Computed values

OFR2 run on AlGa₃Sn₄S₄ (Pm, monoclinic) (remark: doubtful: the cell's symmetry or starting geometry may have kept it from a lower structure) finished: density of states within about 0.4 eV of the Fermi level = 0.346 states/eV per atom
DFT (r2SCAN) run on Ag₂V₂TiSe₆ (P3̄1m, trigonal) finished: density of states within about 0.4 eV of the Fermi level = 0.391 states/eV per atom, spin polarisation near the Fermi level = 81.99 %, largest spin moment on one atom = 1.857 μB
DFT (r2SCAN) run on TiCoSi (Pnma, orthorhombic), P = 2 GPa finished: density of states within about 0.4 eV of the Fermi level = 0.706 states/eV per atom
DFT (r2SCAN) run on AgPtB (P3̄m1, trigonal), uniaxially strained by -1% along [112̄0] (remark: doubtful: the cells may differ in a second way, such as a distortion that only some of them made, so their differences needn't come from the stated change) finished: density of states within about 0.4 eV of the Fermi level = 0.323 states/eV per atom
r2SCAN+rVV10 run on ScGeTe₄ (Cmc2₁, orthorhombic), P = 1.5 GPa finished: density of states within about 0.4 eV of the Fermi level = 0.380 states/eV per atom
HSE03 run on Sc₂Ta₂BC₂ (P1, triclinic) finished: density of states within about 0.4 eV of the Fermi level = 0.298 states/eV per atom
DFT (PBEsol) run on Y₄GeBiSe₂ (Cmmm, orthorhombic) finished: density of states within about 0.4 eV of the Fermi level = 0.306 states/eV per atom, energy relative to the P2/m order = -30.24 meV/atom
WC run on SrCaNi₈Sn₄ (I422, tetragonal) finished: density of states within about 0.4 eV of the Fermi level = 0.744 states/eV per atom
DFT (r2SCAN) run on UCoAl₄ (P6̄2m, hexagonal), +3% [0001] uniaxial strain, lateral dimensions fixed (remark: doubtful) finished: density of states within about 0.4 eV of the Fermi level = 0.609 states/eV per atom, spin polarisation near the Fermi level = 29.69 %, largest spin moment on one atom = 2.060 μB, energy relative to the unstrained cell = 8.962 meV/atom, uniaxial stress, positive in tension = 5.701 GPa
DFT (r2SCAN) run on Zr₂MnCu (P4/mmm, tetragonal), P4/mmm configuration, 33% heteroatomic pairs finished: density of states within about 0.4 eV of the Fermi level = 0.800 states/eV per atom
DFT (PBEsol) run on Fe₉Al₂Pt (P3̄m1, trigonal) finished: density of states within about 0.4 eV of the Fermi level = 1.027 states/eV per atom, spin polarisation near the Fermi level = -10.30 %, shear modulus (Hill average) = 55.76 GPa, Young's modulus (Hill average) = 149.9 GPa, elastic constant C11 = 305.2 GPa, elastic constant C12 = 108.8 GPa
DFT (r2SCAN) run on Ba₃Bi₂O₇ (I4/mmm, tetragonal) finished: density of states within about 0.4 eV of the Fermi level = 0.130 states/eV per atom
OFR2 run on FeNi₇B₄ (Cmm2, orthorhombic), +3% shear, axes [001] and [010] finished: density of states within about 0.4 eV of the Fermi level = 0.680 states/eV per atom, spin polarisation near the Fermi level = -12.86 %, largest spin moment on one atom = 1.942 μB
DFT-LDA run on ZrTiN2 (P2/m) finished: density of states within about 0.4 eV of the Fermi level = 0.430 states/eV per atom
DFT (r2SCAN) run on Sc₄InY₂P₇ (R3̄m, rhombohedral), P = 4.5 GPa finished: density of states within about 0.4 eV of the Fermi level = 0.129 states/eV per atom
DFT (r2SCAN) run on CoZr4N5 (I4/m), no spin finished: density of states within about 0.4 eV of the Fermi level = 0.552 states/eV per atom, energy relative to the ferromagnetic start = 1415 meV per Co atom
DFT (PBEsol) run on V₃Se₄ (P1̄, triclinic), uniaxially strained by +0.75% along [100] finished: density of states within about 0.4 eV of the Fermi level = 0.628 states/eV per atom, largest spin moment on one atom = 1.579 μB, energy relative to the unstrained cell = 0.422 meV/atom, uniaxial stress, positive in tension = 1.077 GPa
BEEF-vdW run on Mo₃PtS₄Te₄ (R3m, rhombohedral) finished: density of states within about 0.4 eV of the Fermi level = 0.360 states/eV per atom
DFT (r2SCAN) run on ZrTiTa₁₂W₂ (Fm3̄, cubic) finished: density of states within about 0.4 eV of the Fermi level = 0.907 states/eV per atom
hybrid DFT (HSE06) run on Fe₂NiB (I4̄, tetragonal), uniaxially strained by +1% along [001] finished: density of states within about 0.4 eV of the Fermi level = 0.326 states/eV per atom, spin polarisation near the Fermi level = -38.36 %, largest spin moment on one atom = 3.136 μB
BEEF-vdW run on Pb₂AsP (Amm2, orthorhombic) finished: density of states within about 0.4 eV of the Fermi level = 0.388 states/eV per atom
DFT-LDA run on WAlO₄ (Pmmm, orthorhombic) finished: density of states within about 0.4 eV of the Fermi level = 0.209 states/eV per atom
optB88-vdW run on Sc₆Zr₃SO₂ (C2/m, monoclinic), +6.75% shear, axes [001] and [010] finished: density of states within about 0.4 eV of the Fermi level = 0.976 states/eV per atom
DFT (PBEsol) run on Co₅Si (Cmmm, orthorhombic), ferromagnetic finished: density of states within about 0.4 eV of the Fermi level = 1.296 states/eV per atom, spin polarisation near the Fermi level = -33.82 %, largest spin moment on one atom = 1.263 μB